First-principles data

r2SCAN predicts that Ba₂CaMg (P4/mmm, no. 123) has a shear modulus G of 7.2 GPa, a modulus of elasticity in tension of 18.4 GPa, a negative ratio of transverse to axial strain of 0.27, a volumetric mass density of 2.91 g cm⁻³, a K of 13.4 GPa and a universal anisotropy factor A_U of 5.4.
Experimentally, AlP (F-43m) has a bulk modulus of 95 GPa. Experimentally, AlP (cubic, F-43m) has a density of 2.4 g/cm³ (300 K). r2SCAN gives aluminium phosphide (AlP) (P4₂/mnm, no. 136) a shear modulus G of 34.9 GPa, a modulus of elasticity in tension of 91.6 GPa, a negative ratio of transverse to axial strain of 0.31, a volumetric mass density of 2.24 g cm⁻³, a K of 81.5 GPa and a universal anisotropy factor A_U of 0.47.
r2SCAN gives ScAu₃ (Pmmn, no. 59) a shear modulus G of 40.3 GPa, a modulus of elasticity in tension of 110 GPa, a negative ratio of transverse to axial strain of 0.36, a volumetric mass density of 14.7 g cm⁻³, a K of 133 GPa and a universal anisotropy factor A_U of 0.45.
r2SCAN predicts that Ca(AsF₆)F (P1̄, no. 2) has a shear modulus G of 17.6 GPa, a modulus of elasticity in tension of 46.4 GPa, a negative ratio of transverse to axial strain of 0.32, a volumetric mass density of 3.65 g cm⁻³, a K of 40.1 GPa and a universal anisotropy factor A_U of 4.4.
r²SCAN+rVV10 predicts that NbNi₂Te₂Se (P2₁/m, no. 11) has a shear modulus G of 20.7 GPa, a modulus of elasticity in tension of 52.6 GPa, a negative ratio of transverse to axial strain of 0.27, a volumetric mass density of 7.01 g cm⁻³, a K of 31.9 GPa and a universal anisotropy factor A_U of 2.6.
r²SCAN+rVV10 predicts that NbO₂I (Pnma, no. 62) has a shear modulus G of 29.2 GPa, a modulus of elasticity in tension of 72.2 GPa, a negative ratio of transverse to axial strain of 0.24, a volumetric mass density of 5.42 g cm⁻³, a K of 34.7 GPa and a universal anisotropy factor A_U of 3.3.
r²SCAN+U gives Cs₃Mo₆O₂(PO₄)₂(P₂O₇)₄ (P1̄, no. 2) a shear modulus G of 37.1 GPa, a modulus of elasticity in tension of 88.5 GPa, a negative ratio of transverse to axial strain of 0.19, a volumetric mass density of 3.69 g cm⁻³, a K of 42.6 GPa and a universal anisotropy factor A_U of 1.4.
When K2Sn2O3 (R-3m) is measured, the density is 3.98 g/cm³ (rhombohedral). r2SCAN predicts that rhombohedral K₂Sn₂O₃ has a shear modulus G of 24.4 GPa, a modulus of elasticity in tension of 58.7 GPa, a negative ratio of transverse to axial strain of 0.20, a volumetric mass density of 4.05 g cm⁻³, a K of 31.0 GPa and a universal anisotropy factor A_U of 1.0.
r2SCAN gives YMgAuZn (F4̄3m, no. 216) a shear modulus G of 28.5 GPa, a modulus of elasticity in tension of 76.3 GPa, a negative ratio of transverse to axial strain of 0.34, a volumetric mass density of 7.79 g cm⁻³, a K of 79.8 GPa and a universal anisotropy factor A_U of 0.33.
r2SCAN gives Co₃Ni (P6̄m2, no. 187) a shear modulus G of 110 GPa, a modulus of elasticity in tension of 283 GPa, a negative ratio of transverse to axial strain of 0.29, a volumetric mass density of 9.21 g cm⁻³, a K of 226 GPa and a universal anisotropy factor A_U of 0.14.
r2SCAN predicts that Th₂Hg (I4/mcm, no. 140) has a shear modulus G of 26.9 GPa, a modulus of elasticity in tension of 72.0 GPa, a negative ratio of transverse to axial strain of 0.34, a volumetric mass density of 12.4 g cm⁻³, a K of 74.4 GPa and a universal anisotropy factor A_U of 0.04.
r2SCAN gives Sc₂ZrAlN (P4/mmm, no. 123) a shear modulus G of 91.9 GPa, a modulus of elasticity in tension of 223 GPa, a negative ratio of transverse to axial strain of 0.21, a volumetric mass density of 4.29 g cm⁻³, a K of 128 GPa and a universal anisotropy factor A_U of 0.02.